| Compound | Symmetry | Case | Functional | Remark | Result |
|---|---|---|---|---|---|
| gas-phase ion-pair formation e⁻ + S(NEtMe)2 → S(NEtMe)⁻ + NEtMe⁺ (rearranged) + e⁻ | - | - | r²SCAN-D4//ωB97X-D3(BJ) | not checked against measurements | thermodynamic threshold energy at 0 K 5.99 eV |
| a bilayer of GaSe-type Ga2SSe (Se-Ga-Ga-S from the bottom) on SnS2 sliding from AbC AbbA to AbC BccB stacking | - | sites lettered from the bottom, anions in capitals, strained to a common lattice | r²SCAN+rVV10 | not checked against measurements; the shear stress is rough | peak interlayer shear stress (out of AbC BccB stacking) 291 MPa |
| first transition state in the aqueous cleavage of the Si-C bond of Si(OH)F2-CH3 (a cluster model of a low-k organosilicate) by two HF | - | 3 further explicit waters, etchant at 1 mol/L, its parts already together, associative path; at this point: 2 Si-F bonds form and 3 H transfers | ωB97M-V/SMD//B3LYP-D4 | a structure keeps a stray imaginary mode | Wiberg index of the scissile Si–C bond to the leaving group 0.77; intrinsic atomic orbital (IAO) charge on the Si center 1.87 e; q_IAO(leaving C) -0.92 e |
| hydroxylated α-cristobalite SiO2(101) (single silanols, 4.9 OH/nm²) | - | band of the bend of OH bonded to Ge (the higher in wavenumber of 2 such; one mode per cell) at the reacting site after the step Ge-O-H* + HfCl4 → Ge-O-HfCl3* + HCl (earlier: GeCl4 binds at O-H and loses Cl as HCl, then H2O replaces the grafted group's Cl with OH, releasing HCl (three times)), cell area 1.6 nm² | r²SCAN+rVV10 | such values missed their lab check in r2SCAN+rVV10; the product may have lower forms | harmonic normal-mode frequency 1261 cm^-1 |
| surface-hydroxylated m-HfO2(-111) (2.3 OH_t and 2.3 OH_br per nm²) | - | P atom (in Cl2P; bonded to 2 Cl, and to O of the surface) of reacted PCl3 (split into Cl2P (on Hf and O) and Cl (on Hf)), coverage = 0.76/nm2 | r²SCAN+rVV10 | other products may be lower | minimum P–Cl bond length 2.11 Å; longest P–Cl bond length 2.20 Å; P(adsorbate)-O(surface) bond distance 1.54 Å; height along the surface normal, measured from the adsorbate-free slab's topmost heavy atom 1.5 Å |
| β-Ga2O3 | C2/m | nearest-neighbor Sn_Ga–Zn_Ga pair, charge 0, on the Ga site with 6 O at 1.94 to 2.07 Å, atom: Sn with 6 O at 1.99 to 2.12 Å, part of the defect | PBEsol ΔSCF on r²SCAN geometries | such values missed their lab check, which had only other elements | ΔEB(Sn 3d) relative to Sn_Ga (q = +1) -0.47 eV |
| pristine Pt(111) | - | N atom (bonded to 2 C and Hf, and to Pt of the surface; one of 3 alike) of intact adsorbed HfCp(NMe2)3, coverage = 0.94/nm2 | RPBE ΔSCF on r²SCAN+rVV10 geometries | its lab check passed, but had no case like this | EB(N 1s) (EF = 0, calibrated to one experimental line) 398.79 eV |
| CH2CH2OH on Ir(111) with 1.9 hfac nm⁻² preadsorbed | - | 1.61 nm² cell, hfac: hexafluoroacetylacetonate | optB88-vdW//rev-vdW-DF2 | the same calculation in rev-vdW-DF2 missed its lab check on clean surfaces; the clean surface's cell may differ in width | adsorption energy difference from the bare surface (positive if weaker) -0.09 eV |